1. Ga1 Ni4 Sb1 Zr2 [P-3m1, #164], +1% axial strain in the [1-100] direction: PBEsol+DMFT largest lasting moment of a d shell in the paramagnet 0.071 μB, largest instantaneous moment of a d shell 1.030 μB, mass enhancement of the quasiparticles 1.191